| formula | method | result |
|---|---|---|
| bilayer with arsenene on top of tin selenide | r2SCAN+rVV10 with HSE06 band edges | conduction band lineup (top layer measured from the bottom layer) -0.323 eV |
| InGaSb2(112) [zincblende (110)] covered by β-W(110) | r2SCAN+rVV10 | shortest interatomic distance across the interface 2.64 Å; interface dipole potential 0.305 eV |
| CaPdF6(11-20) deposited on barium stannate (100) | r2SCAN+rVV10 with HSE06 band edges | valence band lineup (film measured from the substrate) -2.34 eV; conduction band lineup (film measured from the substrate) -0.490 eV |
| P4/nmm LaOBr(001) on Fd-3m Si(110), fit 2 | r2SCAN+rVV10 | interface separation energy 0.204 J m-2; shortest interatomic distance across the interface 3.36 Å; interface dipole potential -0.336 eV |